formula  symmetry  case  functional  result
SrNiIn4  Cmcm  -  r²SCAN  density of states within about 0.4 eV of the Fermi level 0.388 states/eV per atom
Ti2Co4GaAl  P4/mmm  Sn substituting for Al, 1 in 4  r²SCAN  density of states within about 0.4 eV of the Fermi level 0.358 states/eV per atom; spin polarisation near the Fermi level 68.34 %; net spin moment of the cell 9.012 μB; largest spin moment on one atom 0.987 μB
Ru3Rh  P63/mmc  Pt substituting for Ru, 1 in 18  OFR2  density of states within about 0.4 eV of the Fermi level 0.967 states/eV per atom
intermetallic Pt<sub>3</sub>NiCuAl<sub>7</sub>  Amm2, no. 38  neutral aluminum-site vacancy (site 3 of 5), 24-atom cell  PBEsol  density of states within about 0.4 eV of the Fermi level 0.514 states/eV per atom